Computed values

HSE06 hybrid DFT predicts that RbKCdO2 (space group I4mm) has a lattice constant a of 4.049 Å, a lattice constant c of 14.39 Å, a density of 3.786 g/cm³, a mean distance to the nearest neighbour of 2.282 Å and a shortest distance between two atoms of 1.967 Å.

r2SCAN meta-GGA predicts that Ge<sub>3</sub>Si<sub>13</sub> (space group P1) has a lattice constant a of 5.481 Å, a lattice constant b of 6.712 Å and a lattice constant c of 10.25 Å.

r2SCAN meta-GGA gives Y3Au2Al3 (space group P31m) a lattice constant a of 7.253 Å and a lattice constant c of 3.937 Å.

r2SCAN meta-GGA gives BaPt<sub>2</sub>As<sub>2</sub> (space group I4/mmm) a lattice constant a of 4.539 Å and a lattice constant c of 20.41 Å.

r2SCAN meta-GGA gives the Sn<sub>Bi</sub> defect in K<sub>4</sub>Na<sub>2</sub>AsBi (space group P-6m2) (sublattice concentration 1/4) a lattice constant a of 5.519 Å, a lattice constant c of 10.94 Å, a mean distance from the doped site to its 3 nearest neighbours of 3.205 Å and a change in volume per atom of 0.624 %.

GGA-PBEsol gives ScCoBN (space group P4/nmm) a lattice constant a of 3.290 Å and a lattice constant c of 7.233 Å.

r2SCAN meta-GGA predicts that the Sr<sub>La</sub> defect in lanthanum orthoantimonate (LaSbO<sub>4</sub>) (space group C2/c) (sublattice concentration 1/8) has a lattice constant a of 7.209 Å, a lattice constant b of 11.35 Å, a lattice constant c of 5.109 Å, a mean distance from the doped site to its 8 nearest neighbours of 2.596 Å and a change in volume per atom of 0.258 %.

GGA-PBEsol gives BaCrS<sub>3</sub> (space group P6<sub>3</sub>/mmc) a lattice constant a of 6.582 Å, a lattice constant c of 5.480 Å, a density of 4.611 g/cm³, a mean distance to the nearest neighbour of 2.515 Å and a shortest distance between two atoms of 2.321 Å.

r2SCAN+D3(BJ) gives the Pb<sub>Sb</sub> defect (site 3 of 3) in Sb<sub>2</sub>Se (space group P-3m1) (sublattice concentration 1/24) a lattice constant a of 4.171 Å, a mean distance from the doped site to its 3 nearest neighbours of 2.942 Å and a change in volume per atom of -0.110 %.

r2SCAN meta-GGA gives Ga<sub>8</sub>P<sub>5</sub>Sb<sub>3</sub> (space group R3) a lattice constant a of 9.901 Å and a lattice constant c of 12.16 Å.

HSE06 hybrid DFT gives the W<sub>Cu</sub> defect in wurtzite-stannite MgCu<sub>2</sub>SiS<sub>4</sub> (sublattice concentration 1/8) a lattice constant a of 7.671 Å, a lattice constant b of 6.463 Å, a lattice constant c of 6.159 Å, a mean distance from the doped site to its 4 nearest neighbours of 2.364 Å and a change in volume per atom of 0.575 %.

r2SCAN meta-GGA predicts that the Au<sub>Ti</sub> defect in cubic strontium titanium oxide (space group Pm-3m) (x_Au = 12.5%) has a lattice constant a of 3.932 Å and a change in volume per atom of 1.425 %.

r2SCAN meta-GGA gives NaAg<sub>2</sub>PS<sub>4</sub> (space group I-42m) a lattice constant a of 6.129 Å and a lattice constant c of 9.565 Å.

r2SCAN meta-GGA predicts that the Mn<sub>Ni</sub> defect (6-fold site) in BaCaNi<sub>4</sub>Ge<sub>2</sub> (space group P-6m2) (sublattice concentration 1/16) has a lattice constant a of 4.112 Å, a lattice constant c of 10.50 Å, a mean distance from the doped site to its 6 nearest neighbours of 2.479 Å and a change in volume per atom of 1.326 %.

r2SCAN meta-GGA gives the In<sub>Cd</sub> defect (site 6 of 7) in Cd<sub>7</sub>S<sub>2</sub>Te<sub>5</sub> (space group R3m) (sublattice concentration 1/21) a lattice constant a of 4.515 Å, a lattice constant c of 77.43 Å, a mean distance from the doped site to its 4 nearest neighbours of 2.781 Å and a change in volume per atom of 0.915 %.

r2SCAN+D3(BJ) predicts that As substituting for Se (site 1 of 3) in ZrSn3Se8 (space group P2/m) (1 in 16) has a lattice constant a of 5.805 Å, a lattice constant b of 7.888 Å, a lattice constant c of 6.835 Å, a mean distance from the doped site to its 3 nearest neighbours of 2.714 Å and a change in volume per atom of -1.304 %.